Q: What does PBEsol on r2SCAN geometries give for the P recoil in InP (indium monophosphide) (#216) (bonded to 4 In, 144-atom cell at 0 K, kicked along [-0.08 -1 -0.75], 33° from pointing at a bonded neighbour, on a line that passes 0.7 Å from the P atom 4.1 Å ahead, one trajectory after a recoil of 15.7 eV) (remark: not checked against measurements)?
A: The potential energy over the perfect crystal's (at the trajectory's highest frame) is 11.34 eV.